Computed values

orthorhombic ordered Al0.5In0.5P0.25As0.25Sb0.5 (space group Amm2) was studied in r2SCAN+rVV10 (remark: doubtful: it includes the strain energy of another functional's geometry), where its energy of mixing from Al4PAsSb2 and In4PAsSb2 in the Amm2 structure equals 8.548 meV/atom.